Computed values

amorphous InGaZnO4 of low density (5.53 g/cm³), Ga atom (bonded to 4 O at 1.81 to 1.89 Å), defect-free, quenched sample 6
functional: r²SCAN with semicore states
remark: such values missed their lab check; a learned potential made the glass
gallium-71 quadrupolar coupling C_Q: 14.6 MHz

a single Co adatom on Cu(111)
functional: r²SCAN+rVV10
nearest-neighbour distance to Cu at the preferred adsorption site: 2.36 Å
perpendicular height over the clean surface's highest atom, in the most favorable site: 1.82 Å
net Bader charge at the lowest-energy adsorption site: 0.21 e
magnitude of the adatom's Hirshfeld magnetic moment (spin only) at the lowest-energy site: 2.11 Bohr magnetons
hcp−fcc hollow-site energy difference: 0.012 eV